[WO$_{3}$(C$_{2}$H$_{4}$NO$_{2}$)$_{2}$]²⁻ anion in water, distorted octahedral, singlet, ligand bound by 2 amine N and 1 carboxyl O; ligand, in any protonation state: glycinate by ωB97M-V/SMD//B3LYP-D4 with no outer waters → Wiberg bond order from W to the ligand's carboxyl O 0.33, lowest Wiberg bond order from W to the ligand's amine N 0.26, highest Wiberg bond order from W to the ligand's amine N 0.30, lowest Wiberg bond order from W to oxo 1.43, highest Wiberg bond order from W to oxo 1.46